First-principles data

trigonal Ra$_2$SrN$_2$ (space group P$\bar{3}$m1) by r²SCAN+rVV10 -> calculated band gap with spin-orbit coupling 0.00 eV
Sr3Ir4Sn4 (space group I-43m) by r2SCAN -> calculated band gap with spin-orbit coupling 0.00 eV
rhombohedral SrHfP$_2$ (space group R3m) by HSE06 -> calculated band gap with spin-orbit coupling 0.00 eV
orthorhombic TiW$_2$Si$_6$ (space group C222) by r2SCAN -> calculated band gap with spin-orbit coupling 0.00 eV
tetragonal TaMnPt$_2$ (space group I4/mmm) by r2SCAN -> calculated band gap with spin-orbit coupling 0.00 eV
monoclinic CsNiPaS$_3$ (space group P2$_1$/m) by r²SCAN+rVV10 -> calculated band gap with spin-orbit coupling 0.00 eV
monoclinic La$_3$IrPt (space group C2/m) by r2SCAN -> calculated band gap with spin-orbit coupling 0.00 eV
trigonal Ta$_3$V$_8$Mo (space group P3m1) by r2SCAN -> calculated band gap with spin-orbit coupling 0.00 eV
orthorhombic Pd$_3$Au$_2$Sn (space group Cmmm) by r2SCAN -> calculated band gap with spin-orbit coupling 0.00 eV
Nb3WSe2S6 (space group Imm2) by r²SCAN+rVV10 -> calculated band gap with spin-orbit coupling 0.00 eV
Y4BiAs3 (space group P63/mmc) by r²SCAN+rVV10 -> calculated band gap with spin-orbit coupling 0.00 eV
Mg2HfAl5 (space group I4/mmm) by r2SCAN -> calculated band gap with spin-orbit coupling 0.00 eV
tetragonal Pt$_5$SnP (space group P4/mmm) by r2SCAN -> calculated band gap with spin-orbit coupling 0.00 eV
monoclinic Zr$_3$Au$_2$Al$_4$ (space group C2/m) by r2SCAN -> calculated band gap with spin-orbit coupling 0.00 eV
hexagonal Ca$_3$Ag$_3$SbAs$_2$ (space group P$\bar{6}$2m) by r2SCAN -> calculated band gap with spin-orbit coupling 0.09 eV
orthorhombic Pd$_5$Pt (space group Cmmm) by r2SCAN -> calculated band gap with spin-orbit coupling 0.00 eV
KIrSi (space group P4/nmm) by HSE06 -> calculated band gap with spin-orbit coupling 0.00 eV
BiPtTe (space group P21/m) by HSE06 -> calculated band gap with spin-orbit coupling 0.00 eV; vs experiment: BiPtTe (pyrite type): band gap 0 eV (a metal, no gap)
Pd2AuZn (space group I4/mmm) by r2SCAN -> calculated band gap with spin-orbit coupling 0.00 eV
tetragonal ScMgIr (space group I4mm) by r2SCAN -> calculated band gap with spin-orbit coupling 0.00 eV
monoclinic Y$_4$GeSb$_2$Te (space group P2/m) by HSE06 -> calculated band gap with spin-orbit coupling 0.00 eV
orthorhombic Sr$_2$InBi$_2$ (space group Cmc2$_1$) by r²SCAN+rVV10 -> calculated band gap with spin-orbit coupling 0.00 eV
monoclinic Sr$_3$Pd$_7$Sb$_2$ (space group P2/m) by HSE06 -> calculated band gap with spin-orbit coupling 0.00 eV
orthorhombic Sc$_5$HfIn$_2$ (space group Pbam) by r2SCAN -> calculated band gap with spin-orbit coupling 0.00 eV
rhombohedral Na$_4$NdHo$_3$Te$_8$ (space group R$\bar{3}$m) by HSE06 (remark: 4f levels left out) -> calculated band gap with spin-orbit coupling 1.44 eV
cubic Ca$_4$Pt (space group Pm$\bar{3}$m) by r2SCAN -> calculated band gap with spin-orbit coupling 0.00 eV
rhombohedral Y$_8$Sb$_4$AsSe$_3$ (space group R$\bar{3}$m) by r²SCAN+rVV10 -> calculated band gap with spin-orbit coupling 0.00 eV
tetragonal SrPt$_2$CuGa (space group I$\bar{4}$m2) by r2SCAN -> calculated band gap with spin-orbit coupling 0.00 eV
trigonal AuSbTeO$_6$ (space group P$\bar{3}$1c) by r2SCAN -> calculated band gap with spin-orbit coupling 0.00 eV
trigonal NiCo$_2$Te$_6$ (space group P$\bar{3}$1m) by r²SCAN+rVV10 -> calculated band gap with spin-orbit coupling 0.00 eV
BaCaSn4 (space group F-43m) by HSE06 -> calculated band gap with spin-orbit coupling 0.00 eV
L21 MgNi$_2$Sn by r2SCAN -> calculated band gap with spin-orbit coupling 0.00 eV